According to transition-state theory with Eckart tunneling on ωB97M-V//ωB97X-D3(BJ), the gas-phase formation of IrH(CO)₃ and SiHCl₃ from IrCl(CO)₃ and SiH₂Cl₂ via ligand exchange (remark: not checked against measurements) has a log10 of the bimolecular rate constant in cm³/(molecule·s) at 100 °C (high-pressure limit) of -19.2, a log10 of the bimolecular rate constant in cm³/(molecule·s) at 200 °C (high-pressure limit) of -18.4, a log10 of the bimolecular rate constant in cm³/(molecule·s) at 300 °C (high-pressure limit) of -17.9 and a log10 of the bimolecular rate constant in cm³/(molecule·s) at 400 °C (high-pressure limit) of -17.5.
According to BEEF-vdW on rev-vdW-DF2 geometries, an ordered monolayer of the sulfonic acid C8H18O3S (R-SO3H → RSO3* + ½ H2, R = octyl) on clean RuAl(110) (3.99 molecules/nm², 1 per cell) (remark: not checked against measurements; r2SCAN+rVV10's magnetism here may be an artefact) has an average reaction energy per adsorbate (uncoated surface and gas as reference, negative = favourable) of -1.88 eV and a surface work function prior to functionalisation of 4.91 eV.
According to r2SCAN, the point defect Re_Sr in cubic SrTiO₃ has a nearest-neighbor Re-O distance (charge state +1) of 1.95 Å and a distance of the Re atom from the lattice site, charge +1 of 1.09 Å.
According to HSE06 on r2SCAN geometries, an O atom (bonded to 1 In and 2 Ga at 1.85 to 2.22 Å) in amorphous indium gallium oxide with an atomic In:Ga ratio of 1:2 (no defects, quench #4) (remark: such values missed their lab check; a learned potential made the glass) has a nuclear quadrupole coupling constant C_Q of ¹⁷O of 5.71 MHz.
At the LC-ωPBE-D3(BJ)/SMD//B3LYP-D4 level, HF/HCl etching of the Si–O bond of Si(OH)₂–O in the cyclic cluster Si(OH)₂O(SiH₂O) modelling strained SiO₂, in aqueous solution (3 additional explicit water molecules, 1 M preassociated etchant, associative pathway) (remark: this method missed its lab check; the change with temperature is unreliable) shows a log10(k_Eyring/s⁻¹) per bond at 80 °C with 1 mol/L pre-associated etchant of 6.7.
According to r2SCAN, Mn migration by the vacancy mechanism in Ta2AlC (P63/mmc) (on Al's site, paired with a vacancy of Al) (remark: not checked against measurements; activation energies built on it missed their lab check) has a migration barrier within the (001) plane of 0.90 eV and an energy of the highest solute–vacancy exchange transition state above the lowest-energy solute–vacancy pair of 0.90 eV.
According to r2SCAN+rVV10 with HSE06 band edges, the point defect C_Pb in rock-salt PbSe (at the chemical-potential limit giving the lowest formation energy, Δμ(C) = 0 eV, Δμ(Pb) = -1.33 eV (elemental references)) (remark: not checked against measurements) has a formation energy (charge +2, Fermi level at VBM) of 3.44 eV and a defect formation energy with EF halfway between the VBM and CBM of 4.16 eV.
At the r2SCAN level, the polar Pca2₁ phase of ZrO₂ with 12.5 cat.% Y and compensating vacancies on 3.12% of O sites (in-plane lattice fixed to the polar phase's (001) plane at -2% biaxial strain, most stable orientation of this phase, one Zr₂₈Y₄O₆₂ special quasirandom structure) (remark: not checked against measurements) shows a smallest of the three pseudocubic lattice parameters of 5.010 Å, an intermediate edge length of the pseudocubic cell of 5.192 Å and a longest pseudocubic lattice parameter of 5.334 Å.
At the r2SCAN+rVV10 level, a surface Ti atom (bonded to 8 Si, and to N of the adsorbate; 0.1 Å above the adsorbate-free surface's top heavy atom) beside reacted ZrCp(NMe2)3 (split into C9H17N2Zr (on Si and Ti) and C2H6N (on Ti)) on bare C54-TiSi2(001) (coverage 0.64 per nm²) (remark: the thin slab distorts; the surface is metastable, as it has a lower form; other products may be lower) shows a minimum Ti–Si bond length of 2.64 Å, a length of the longest titanium–silicon bond of 2.87 Å and a Ti–N bond length to the adsorbate of 2.16 Å.
According to HSE06 on r2SCAN+rVV10 geometries, Hf₀.₅Zr₀.₅O₂ in the polar orthorhombic Pca2_1 phase (in-plane lattice fixed to the polar phase's (101) plane at +2% biaxial strain, most stable orientation of this phase, one Hf₁₆Zr₁₆O₆₄ special quasirandom structure) (remark: not checked against measurements) has a HOMO offset relative to the polar Pca2_1 film, with levels aligned at the anions of 0.00 eV and a CBO with respect to the polar Pca21 film, aligned at the anions of 0.00 eV.
At the r2SCAN molecular dynamics level, the recoil ejection of H3O from the surface of initially bare monoclinic HfO2(-111), then modified (added HBr: 10.7 per nm²) (kick along the outward normal to the group H3O as a whole, which has no covalent bonds to the surface and whose O lies 1.57 Å below the highest atom, 1.31 nm² cell at 0 K) (remark: not checked against measurements; it's an ion on the surface but leaves neutral, so this includes moving an electron; it passes close to another atom; the threshold for a recoil of one of its atoms alone could be quite different) shows a recoil energy threshold of 5.96 eV and a ratio of threshold recoil energy to frozen-atom removal energy of 1.09.
At the RPBE on r2SCAN geometries level, Sn on Mo's site in MoC (P-6m2) (remark: not checked against measurements) shows a solution energy of Sn relative to bulk Sn and bulk Mo of 5.28 eV.
At the HSE06 level, interstitial O in non-crystalline Ga-Zn oxide of metal ratio Ga:Zn = 1:2 (site stable as a peroxide at charge 0, O coordinated by Ga (1.94 Å) and Ga (1.94 Å), its partner O by Zn (2.05 Å) and Zn (2.06 Å), with EF at the CBM and the chemical potential taken from ½O₂) (remark: a learned potential made the glass; not checked against measurements, and a related check on crystals missed; one site in one model) shows a defect formation energy, q = 0 of 1.05 eV.
According to DD-PBE0 on HSE06 geometries, La on Hf's site next to interstitial H in HfSiO4 (I41/amd) (charge -1, spin 1/2, about C1 symmetry, nucleus: Hf with 8 O at 2.10 to 2.40 Å, 4.07 Å from the atom with the most spin) (remark: this charge is never the stable one; the isotropic part lacks core polarization) has a ¹⁷⁷Hf isotropic hyperfine parameter a_iso of 20.0 MHz and a dipolar ¹⁷⁷Hf hyperfine coupling constant T (A∥ = a_iso + 2T) of 1.61 MHz.
According to r2SCAN+rVV10, layered hexagonal phase of AlN containing boron at 4.17% and yttrium at 4.17% of the cation sites, constrained to stay flat (zero stress, one Al₄₄B₂Y₂N₄₈ special quasirandom structure (SQS)) (remark: not checked against measurements) has a ΔE vs. wurtzite (B4) of 261.8 meV per formula unit.
According to CCSD(T)//ωB97X-D3(BJ), the gas-phase dissociative electron attachment e⁻ + CoCl2(NHMe2) → CoCl(NHMe2) + Cl⁻ (remark: not checked against measurements) has a 0 K thermochemical limit for the reaction of 0.26 eV.
At the LAK on r2SCAN geometries level, the 4H polytype of SiC (P6₃mc) with lead substituted for 2.78% of its silicon atoms (1.3×10²¹ dopants per cm³) (neutral impurity under periodic boundary conditions, hexagonal-layer site surrounded by 4 C, site-symmetry group 3m, cell held at the undoped r2SCAN lattice, without spin-orbit coupling) (remark: the same calculation in HSE06 missed its lab check; another form is close in energy, and other methods may prefer it) shows a calculated bandgap shift upon doping, measured between the host-like band edges of -0.073 eV.
According to LC-ωPBE-D3(BJ)/SMD//B3LYP-D4, aqueous-phase rupture of the Si–O linkage by the HF₂⁻ ion in tin silicate modeled as the cluster SiF₃-OSn(OH)₃ (+3 explicit H2O, 1 M etchant, associative route, 2nd alternative to the lowest route found) (remark: this method missed its lab check; the metal has fewer neighbors than in many solids, so may react far more easily than its film; the metal may hold too few waters; forms with a further bridge, which can be much lower, were left out) has a ΔG‡(25 °C, largest rise from reactants or any earlier minimum) of 48.7 kJ mol⁻¹.
At the harmonic transition-state theory on rev-vdW-DF2 level, the reaction Ru(Me-amd)2(CO)2* → Ru(Me-amd)(CO)2* + Me-amd* on Ru(10-15) precovered with 5.9 CO per nm² (1.69 nm² cell, Me-amd: N,N'-dimethylacetamidinate) (remark: this method missed its lab check on clean surfaces' barriers; may be too fast, as any rise to the separated fragments isn't counted) shows a log10 k_fwd (s⁻¹) at 200 °C of 10.2, a log10 k_fwd (s⁻¹) at 300 °C of 10.8 and a log10 k_fwd (s⁻¹) at 400 °C of 11.1.
According to r2SCAN ΔSCF, an O atom (neighbours In at 2.11 Å (which has 5 O), In at 2.19 Å (6 O), In at 2.31 Å (6 O), In at 2.34 Å (6 O), In at 2.62 Å (6 O); 2.44 Å from the defect) at an O vacancy (charge +2; the missing O was bonded to 3 In; nearest metals In at 2.2 Å, In at 2.3 Å, In at 2.4 Å, In at 3.1 Å and In at 3.2 Å) in am-In₂O₃ (remark: not checked against measurements; a learned potential made the glass; without the cell's charged background, about 0.2 eV higher per unit of positive charge) has an O 1s chemical shift in binding energy, referenced to the average of all O sites in the defect-free film of 0.39 eV.
At the LAK on r2SCAN geometries level, an O atom (bonded to 2 Ga and 1 Zn; 2.29 Å from the defect) at interstitial H (charge -1; as H on metal; nearest metals Ga at 1.6 Å, Zn at 1.8 Å, Ga at 2.9 Å, Ga at 3.2 Å and In at 3.4 Å) in amorphous In-Ga-Zn oxide (In:Ga:Zn = 3:2:1) (remark: such values missed their lab check; a learned potential made the glass; usually not the lowest form at this charge) shows a nuclear quadrupole coupling constant C_Q of ¹⁷O of 4.69 MHz.
According to r2SCAN, an In atom (bonded to 5 O and 1 H; to 6 O without the defect; 2.01 Å from the defect) at an O vacancy with one H 3.6 Å away (charge -1; as H on metal; the missing O was bonded to 2 In and 1 Zn; the metals nearest to the vacant site are In at 1.6 Å, In at 2.1 Å, In at 2.2 Å, Zn at 2.6 Å and Zn at 3.1 Å) in a-InGaZnO (In:Ga:Zn = 3:1:1) (remark: not checked against measurements; a learned potential made the glass; it may ionize in a larger cell; metals trap two of the electrons, and in HSE06 such forms are almost never as stable as charge +1; without the cell's charged background, about 0.2 eV higher per unit of positive charge; with the core hole its sign may differ) has an initial-state chemical shift of the In 1s binding energy from its mean in the defect-free film of 0.29 eV and an initial-state contribution to the In 1s binding energy shift, referenced to the same atom with no defect present of 0.83 eV.
At the B2GP-PLYP-D3(BJ)//ωB97X-D3(BJ) level, the gas-phase dissociative electron attachment e⁻ + AsMe2(NiPr2) → AsMe2 + NiPr2⁻ (remark: not checked against measurements) shows a 0 K thermochemical limit for the reaction of 1.64 eV.
At the r2SCAN + T-matrix level, the point defect Sr_Si in 4H-SiC (-2 charged defect on a quasi-cubic Si site of the 4H lattice) (remark: not checked against measurements; the defect's scattering is probably a little low; a charged defect's resonance can depend on the cell's size) shows a ν_res, lowest resonant scattering frequency of phonons, sharp or broad, from phase shifts of 3.3 THz.
At the PBEsol ΔSCF on r2SCAN+rVV10 geometries level, an S atom (in F3S, which has no bond to the surface; bonded to 3 F) of reacted SF6 (split into F3S (with no bond to the surface) and 3 × F (on Al)) on pristine Al(111) (coverage 0.91 × 10¹⁴ cm⁻²) (remark: its lab check passed, but had no case like this; other products may be lower; a charge-transfer final state, so the main line may lie higher) shows a S 2p3/2 BE (vs. EF, one-point calibration to experiment) of 166.42 eV.
At the HSE06 level, interstitial Fe in beta-Si3N4 (P63/m) (in its lowest form at each charge) (remark: the supercell may bias an open shell's anisotropy; not checked against measurements) shows a hydrostatic strain-induced shift in formation energy for charge state q = 0 at ΔV/V = -1.5% of 33 meV, a hydrostatic strain-induced shift in formation energy for charge state q = 0 at ΔV/V = +1.5% of -31 meV, a formation enthalpy change of the defect in charge state 0 with -2% equibiaxial strain in the (001) plane of -78 meV, a formation enthalpy change of the defect in charge state 0 with +2% equibiaxial strain in the (001) plane of 54 meV, a change in defect formation energy at -1% strain under uniaxial stress along [100] for charge state 0, most favorable orientation of -14 meV and a change in defect formation energy at +1% strain under uniaxial stress along [100] for charge state 0, most favorable orientation of 6 meV.
According to r2SCAN on r2SCAN+rVV10 geometries, the reaction Al-O + HCl → Al-Cl + H-O of one molecule with one Al-O bond in Al₂SiO₅ in non-crystalline form (for one 1.81 Å Al–O linkage taken as typical, its attacked Al having 4 bonds to O and its outgoing O having 1 to Si and 2 to Al, at 112° and 122° to the linkage) (remark: not checked against measurements; a learned potential made the glass; other bonds change too; the search is unsure in glasses with a metal) has an encounter complex energy relative to the infinitely separated molecule and glass of 0.18 eV.
At the ωB97X-D3(BJ) level, the reactant complex of the gas-phase protolysis WOF4 + CH3CH(CH3)OH → WO(CH3CH(CH3)O)F3 + HF (singlet) shows a r_W–F (bond cleaved in the reaction) of 1.87 Å, a Mayer bond order for the tungsten–fluorine bond that undergoes cleavage in the reaction of 0.97, a r_H–O (bond cleaved in the reaction) of 0.97 Å, a Mayer bond order for the hydrogen–oxygen bond that undergoes cleavage in the reaction of 0.94, a W–O separation for the bond created by the reaction of 2.33 Å and a W–O Mayer BO (bond made in the reaction) of 0.26.
According to HSE06 on r2SCAN+rVV10 geometries, wurtzite-structure GaN containing 16.7 at.% magnesium and 16.7 at.% silicon relative to total cations ((0001) film under 0% biaxial strain, one quasirandom Ga₃₂Mg₈Si₈N₄₈ supercell, lowest of the unconstrained polarization-reversal paths found, 48 f.u. reversed) (remark: not checked against measurements) has a ΔEsw (switching barrier) of 93.8 meV per formula unit.
At the r2SCAN-D4/SMD//B3LYP-D4 level, the Br₂-induced oxidation in water of the Ge–Se linkage in a GeH₂(OH)–SeGeH₃ cluster representing GeSe (3 additional explicit water molecules, 1 M etchant, stepwise oxidation) (remark: this method missed its lab check; no saddle was found, so a constrained structure stands in for it) shows a Gibbs energy of the second transition state relative to the separated reactants (Ge-O forms, Ge-Se breaks and Br-Br breaks, 25 °C) of -25.0 kJ/mol.
According to B3LYP-D4/C-PCM, the aqueous cleavage of the Al-O bond of Al(OH)2(H2O)-OSi(OH)3 (a cluster model of a silicate of Al) by HBr (3 further explicit waters, etchant at 1 mol/L, its parts already together, a path on which the metal first binds the new group) (remark: this method missed its lab check; the metal has fewer neighbors than in many solids, so may react far more easily than its film; the metal may hold too few waters; ωB97M-V's barriers on metals are below measured ones; forms with a further bridge, which can be much lower, were left out) has a free energy rise between the two structures that determine the ωB97M-V barrier (25 °C) of 55.1 kJ mol⁻¹.
At the PBEsol level, grain boundary diffusion of Cl along the Σ5 (210)[001] symmetric tilt grain boundary in fcc Ir (remark: the same calculation in r2SCAN missed its lab check) shows a diffusion barrier of the Cl_IrV_Ir pair along [001] of 2.14 eV, a diffusion barrier of the Cl_IrV_Ir pair along [12̄0] of 2.75 eV, a Cl interstitial(cy) migration barrier along [001] of 0.68 eV and a Cl interstitial(cy) migration barrier along [12̄0] of 1.59 eV.